Computed values

## bare (0001) face of beta-Si3N4, surface N atom (bonded to 3 Si, and to Si of the adsorbate; 1.5 Å below the adsorbate-free surface's top heavy atom) beside reacted Si2Cl6 (split into Cl4Si2 (on N and Si) and 2 × Cl (on Si)), at a coverage of 0.67/nm²
r²SCAN+rVV10 results
remark: the surface is metastable, as it has a lower form; other products may be lower
distance from N to its nearest bonded Si neighbour: 1.80 Å
longest N–Si bond length: 1.82 Å
bond length between surface N and adsorbate Si: 1.94 Å